Computed values

At the DFT (r2SCAN) level, Cs2Mg2PAs in P4mm shows a mean electron effective mass of 0.44 electron masses. According to DFT (r2SCAN), ordered In1.5Al0.5O3 in P-6m2 has a mean electron effective mass of 0.24 electron masses.